Computed values

According to LDA (VWN), Sc₆BiSb₂S₃ [C2/m] (remark: doubtful: it includes the strain energy of another functional's geometry) has an excess enthalpy over a mechanical mixture of R-3m Sc₂BiS and R-3m Sc₂SbS of 1.830 meV per atom.